Within PBEsol, the (100) facet of Al₂ZnSc₂ (P4/mbm) (6.5 Å slab) is found to have a density of states within about 0.2 eV of the Fermi level of 0.963 states/eV per atom.
Ti4CoBi2 (I4/mcm) was studied in HSE06, where its density of states within about 0.4 eV of the Fermi level equals 0.523 states/eV per atom.
Within PBEsol, the (001) surface of GaNbO4 (P2/c) (4.9 Å film) is found to have an ionization potential of 7.05 eV.
Within HSE06, neutral N at an interstitial site (Nᵢ) in TiScP (P4/nmm) (48-atom supercell) is found to have a density of states within about 0.4 eV of the Fermi level of 0.550 states/eV per atom.
Cu₃La₂Si (P6₃/mmc) was studied in HSEsol, where its density of states within about 0.4 eV of the Fermi level equals 0.324 states/eV per atom.
A neutral missing Se atom (VSe) in ordered CdS₀.₇₅Se₀.₂₅ (P4̄m2) (relative to the pure elements, supercell of 32 atoms) was studied in PBEsol, where its formation energy equals 2.72 eV.
CdH₂F₄ (Fddd) was studied in HSE06, where its volume equals 10.5 Å³/atom.
Substitutional Na on the Sr site (NaSr) in orthorhombic CuSrO₂ (sublattice concentration 1/8) was studied in r²SCAN, where its substitution energy equals 2.98 eV.
Within PET-MAD-S 1.6 (machine-learned potential), ZrW4Mo5 (P4/mmm) is found to have a volume of 16.5 Å³/atom.
Sn₃RhLa (I4mm) was studied in PET-MAD-S 1.6 (machine-learned potential), where its lowest optical phonon at the zone centre (negative if imaginary) equals 59.38 cm⁻¹.
Within HSE06, a neutral missing Te atom (VTe) in MoTaSe₃Te (Pmm2) (24-atom supercell) (remark: doubtful: the cells may differ in a second way, such as a distortion that only some of them made, so their differences needn't come from the stated change) is found to have a density of states within about 0.4 eV of the Fermi level of 0.324 states/eV per atom.
The (100) facet of Sc₂S₂Se (Immm) (7.4 Å slab) was studied in PBEsol, where its surface energy equals 0.98 J/m2.
The (100) facet of TiWTa₂C₄ (I4̄m2) (4.4 Å slab) was studied in HSE06 (remark: doubtful: it includes the strain energy of another functional's geometry), where its surface energy equals 1.73 J/m2.
Within r²SCAN, the (101̄0) facet of Ag₂IrY₃ (P3̄m1) (8.6 Å slab) is found to have a surface energy of 1.15 J/m2.
Within BEEF-vdW, substitutional Bi on the Hf site (BiHf) in HfCuTlS₃ (Cmcm) (sublattice concentration 1/6) (remark: doubtful: it includes the strain energy of another functional's geometry) is found to have a substitution energy of 4.49 eV.
Within PBEsol, substitutional Bi on the Mg site (BiMg) in SnIn₂MgAs₄ (I4̄2m) (sublattice concentration 1/5) is found to have a substitution energy of 2.45 eV.
Within HSE06, MgCuP₂O₇ (C2/c) is found to have a mean distance from Mg to its 4 nearest neighbours of 2.015 Å.
A neutral missing Sc atom (VSc) in ordered Sc₀.₂₅In₀.₂₅Ga₀.₅N (R3̄m) (32-atom supercell) was studied in WC (remark: doubtful: the moment doesn't fit the electron count, so bands are partly filled on this k-mesh), where its net spin moment of the cell equals 2.218 μB and its largest spin moment on one atom equals 0.181 μB.
Mg2GeO4 (Fddd) was studied in r²SCAN, where its hole mass (harmonic mean over directions) equals 1.514 m_e.
Within LDA, InSeF (C2/m) is found to have a bulk modulus of 32 GPa.
Within HSE06, the (101) facet of RhMo₄V₅ (P4/mmm) (11.9 Å slab) (remark: doubtful: it includes the strain energy of another functional's geometry) is found to have a surface energy of 3.19 J/m2.
Within r²SCAN, the (010) surface of La5YAs6 (C2/m) (6.4 Å film) is found to have a surface energy of 1.29 J/m2.
Substitutional Sb on the Ti site (SbTi) in TiAg₄Te₄ (I4̄2m) (sublattice concentration 1/4) was studied in vdW-DF-cx (remark: doubtful: it includes the strain energy of another functional's geometry), where its substitution energy equals 3.04 eV.
ZnCd5O6 (P31m) was studied in CHGNet 0.3.0 (machine-learned potential), where its bulk modulus equals 88 GPa.
Within r²SCAN, substitutional Cu on the Pt site (Cu_Pt) in PtV₇ (Im3̄m) (sublattice concentration 1/4) is found to have a substitution energy of 2.45 eV.
The (11-20) surface of LaIrGe (P63/mmc) (4.3 Å film) was studied in HSE06 (remark: doubtful), where its density of states within about 0.2 eV of the Fermi level equals 0.431 states/eV per atom.
Sn₂CuNiPd₄ (Pmmm) was studied in HSE06, where its density of states within about 0.4 eV of the Fermi level equals 0.302 states/eV per atom.
Al₃PtTi₂ (P6₃/mmc) was studied in BEEF-vdW (remark: doubtful), where its reflectance at 589 nm equals 52.79 %, its refractive index at 589 nm equals 2.832, its extinction coefficient at 589 nm equals 3.051, its refractive index at 193 nm equals 1.269 and its extinction coefficient at 193 nm equals 2.442.
Within PBEsol, a neutral missing S atom (VS) in shandite-type Tl₂Pd₃S₂ (relative to the pure elements, supercell of 28 atoms) is found to have a formation energy of 2.16 eV.
Within PBEsol, the (001) facet of CuAu₂ (I4/mmm) (5.5 Å slab) is found to have a density of states within about 0.2 eV of the Fermi level of 0.290 states/eV per atom.
Within PBEsol, the (11-20) surface of AcScTeO6 (P312) (10.7 Å film) is found to have a surface energy of 1.21 J/m2.
A slab cut parallel to the (100) plane of Ir₈Fe₃ (~8 Å thick ({510} of the parent cubic lattice), outermost Ir replaced by Rh) was studied in HSEsol (remark: doubtful), where its work function equals 4.90 eV.